First-principles data

monoclinic HfO2, sodium hopping between interstitial positions, singly positive | RPA+ on HSE06's orbitals (remark: this method missed its lab check) | diffusion barrier in the (-1 0 2) plane 2.78 eV
Hg2Mg3Se5 in I-4m2, (001) facet, half a plane of Hg termination above Se and Hg, from the bulk band edges | r2SCAN+rVV10 | EA 4.6 eV
wurtz-stannite CdLi2SiS4, Ni_Li center, defect formation energy minimized over growth conditions | r2SCAN with HSE06 band edges (remark: further charges may be stable) | formation energy with the Fermi level at midgap 0.65 eV
SnCdLi2S4 in Pmn21, V_S center, 2a site at (0, 0.68, 0.63) | r2SCAN with HSE06 band edges (remark: further charges may be stable) | ZPL (e⁻ capture at q = +2) 1.88 eV | relaxation energy E_rel (electron capture, initial charge +2) 1.13 eV | average phonon energy for electron capture in charge state +2 21 meV | lower-bound Huang-Rhys factor for capture of an electron by the defect with charge +2 54.1 | classical barrier height E_b for radiationless electron capture at defect charge +2 0.12 eV | PL peak position for radiative electron capture by the +2 charge state 0.75 eV
L12 ScPd3 in Pm-3m, neutral Sc vacancy, Sc-rich | DFT (r2SCAN) | defect formation energy 4.9 eV
Sr8Co8O23 in I4mm, neutral Sr vacancy, site 8d at 0.25 0 0, Sr-rich | r2SCAN+U | defect formation energy 9.4 eV
LaCoIn5 in P4/mmm, (001) surface, ending in LaIn over 2 In | DFT (r2SCAN) | work function 3.0 eV
CuSrAs in P63/mmc, As_i center, defect formation energy minimized over growth conditions | r2SCAN with HSE06 band edges (remark: further charges may be stable) | formation energy in the 0 charge state with the Fermi level at the valence band maximum 1.79 eV | formation energy in the -1 charge state with the Fermi level at the valence band maximum 1.79 eV | formation energy in the -2 charge state with the Fermi level at the valence band maximum 2.54 eV | formation energy in the -3 charge state with the Fermi level at the valence band maximum 3.41 eV
ZnMgO2 in Pmc21, vacancy-mediated magnesium self-diffusion, ion charge: 2, path: the easiest | HSE06 on a learned potential's paths | E_m 1.24 eV
Sr4Se3 in R-3m | r2SCAN+rVV10 | cell volume per atom 34 A^3/atom
Zr8Pd3Zn in P4/mmm, (100) surface, ending in half a plane of Zr4Pd2 over Zr4PdZn | DFT (r2SCAN) | direction-averaged surface stress (tensile positive) 2.3 N/m
delafossite AgAlO2 in R-3m, Sm on Ag's site | r2SCAN with HSE06 band edges (remark: further charges may be stable) | E_ZPL (hole capture, initial charge +1) 2.08 eV | relaxation energy for hole capture in charge state +1 0.22 eV | PL band maximum ħω_max for radiative capture of a VBM hole in charge state +1 1.86 eV | spectral width of the emission at room temperature (h⁺ capture, initial q = +1) 0.25 eV
CsNdTe2 in R-3m, (10-14) surface, ending in Te over CsNd, from the bulk band edges | r2SCAN+rVV10 (remark: 4f levels left out) | EA 3.0 eV
MgMo2O7 in P21/c, (11-2) surface, ending in O (out of 3 O) over O (out of MoO2), half a plane of O, O, MoO (out of MoO2), MoO, 2 O (out of 3 O) and MgO, from the bulk band edges | hybrid DFT (HSE06) | ionization potential 10.0 eV
InBiTe2 in R-3m | r2SCAN+rVV10 | cell volume per atom 33 A^3/atom
CuCd2P2O8 in P-1, (100) facet, half a plane of Cu termination above O | DFT (r2SCAN) | μ_loc (topmost Cu atoms) 0.65 μB